Al5Ga2N7 (R3m, #160)
functional: PET-OMat-S (machine-learned potential)
atomic volume: 11.0 Å^3/atom